Computed values

compound, symmetry, method, bulk modulus [GPa]
ZnInPS, R3m, DFT-PBEsol, 69
tetragonal Nb₄Pb₃, I4/mmm, PET-OMat-S (machine-learned potential), 68